Simulation summary

## MnAs2O6 in P-31m
r²SCAN+rVV10 results
remark: with a gain too small to trust
spin rotation per unit length along the spiral propagation direction: 521 ° per nm
spin-spiral period: 7 angstrom
angle away from parallel or antiparallel alignment for the spiral's nearest rotating spins: 69 °